Calculated properties

[r2SCAN+D4] AuCl4Cu in P2/c: density = 4.66 g/cm3, energy relative to competing phases = 34 meV/atom
[r2SCAN] BeFe3HfTa in P-3m1: density = 11.26 g/cm3, energy relative to competing phases = 45 meV/atom, cohesive energy Ec = 5.53 eV/atom, DOS at the Fermi level = 0.72 per eV per atom
[r2SCAN+rVV10] NiC2N2H8(C2O4) in C2/m: density = 2.19 g/cm3, energy relative to competing phases = 87 meV/atom, cohesive energy Ec = 4.60 eV/atom
[r2SCAN+U+rVV10] Cl4In2Mn in I4/mmm: density = 3.68 g/cm3
[PBEsol] BePt2 in Cmcm: density = 17.53 g/cm3, DOS at the Fermi level = 0.43 per eV per atom
[PBE] Tl3Ag5Se4 in Pm: density = 7.89 g/cm3, energy relative to competing phases = 17 meV/atom, cohesive energy Ec = 2.62 eV/atom
[PBE] Li2NiMnO4 in P2/c: density = 4.54 g/cm3, energy relative to competing phases = 58 meV/atom, cohesive energy Ec = 4.70 eV/atom
[r2SCAN+rVV10] plumboselite (Pb3O2(SeO3)) in Cmc21: density = 7.51 g/cm3, energy relative to competing phases = 65 meV/atom, cohesive energy Ec = 4.08 eV/atom; vs measured: density = 7.98 g/cm³ (orthorhombic, X-ray density)